formula, symmetry, case, method, remark, result
NiHg4, Im-3m, r2SCAN structure, r2SCAN, -, "resistivity–mean free path product, constant-λ approximation 24.8 ×10⁻¹⁶ Ω m²"
W in place of one Ir atom 0.7 Å below the stepped Ir(211) surface, -, -, BEEF-vdW on rescaled rev-vdW-DF2 geometries, the same calculation in rev-vdW-DF2 missed its lab check on pure metals, substitution energy of W for Ir relative to bulk W and bulk Ir -0.81 eV; energy change on moving the impurity to this site from an equivalent site 4.6 Å below the surface 0.23 eV
a-InGaZnO (In:Ga:Zn = 1:1:2), -, "O atom (bonded to 2 In, 1 Ga and 1 Zn; 2.98 Å from the defect) at an O vacancy holding one H (charge +1; as H on metal; the missing O was bonded to 1 In, 1 Ga and 2 Zn; nearest metals Zn at 2.0 Å, Zn at 2.0 Å, In at 2.2 Å, Ga at 2.5 Å and Zn at 3.4 Å)", LAK on r2SCAN geometries, "such values missed their lab check; a learned potential made the glass; the sign means little, as η is near 1", ¹⁷O quadrupole coupling constant (C_Q) -2.35 MHz
chlorine-terminated Si(110) surface, -, "neutral Sb atom on Si's site, 1.25 nm² surface cell", r2SCAN+rVV10, this method missed its lab check; includes the strain of a crowded layer, "surface segregation energy from the 6th atomic layer, negative if favorable -0.02 eV; E_seg (layer 6 → layer 2), negative if favorable 0.08 eV; E_seg (layer 6 → layer 3), negative if favorable 0.01 eV; segregation energy from layer 6 to layer 4, negative if favorable -0.04 eV; segregation energy from the sixth atomic layer to the top atomic layer, with that site's Cl gone to the gas as ½ Cl2 (negative if favourable) 0.23 eV"
carbon, "Fd-3m, No. 227", "O–Sn defect pair (O_C–Sn_C), charge -2, atom: O with 1 C at 1.27 Å and 1 Sn at 1.82 Å, part of the defect", PBEsol ΔSCF on r2SCAN geometries, such values missed their lab check, O 1s BE shift referenced to the O_i defect with charge 0 -4.34 eV
"H-transfer step from adsorbed CHCHCHCHCHC to the Co(0001) surface, CHCHCHCHCHC* → CHCHCCHCHC* + H*", -, -, RPBE//rev-vdW-DF2, not checked against measurements, reaction energy for separately adsorbed reactants and products 0.15 eV
"aqueous conversion of [Cu(C6H6O7)(H2O)3] (octahedral, doublet, ligand bound by 1 alcohol OH and 2 carboxyl O, protonated at carboxyl O and coordinated alcohol O) to [Cu(C6H6O7)(H2O)2] (square pyramidal, doublet, ligand bound by 1 alcohol O and 2 carboxyl O, protonated at carboxyl O ×2)", -, "balanced by liquid water; ligand, in any protonation state: citrate", ωB97M-V/SMD//B3LYP-D4 with no outer waters, not checked against measurements, "standard Gibbs energy change (ΔG°, 25 °C) 6.6 kJ mol⁻¹"
WF4 adsorbed on the Si-terminated (112) surface of tetragonal WSi2, -, -, r2SCAN+rVV10//rev-vdW-DF2, "the same calculation in rev-vdW-DF2 missed its lab check on binding energies; some starts fell apart, so it may be short-lived", "ΔG_ads (harmonic approximation, 200 °C, 10 Pa) -1.45 eV; ΔG_ads (harmonic approximation, 300 °C, 10 Pa) -1.18 eV; ΔG_ads (harmonic approximation, 400 °C, 10 Pa) -0.92 eV"